Computed values

- Mn1 P2 V1 (#31), -3% uniaxial strain along [100]: AM05 mean density of states in a window of roughly ±0.2 eV centred on EF 0.820 states/eV per atom, E(ε) − E(0) 7.336 meV per atom, uniaxial stress (tension positive) -6.401 GPa
- Al2 Ga1 In1 N4 (#8): AM05 volume 11.9 Å³/atom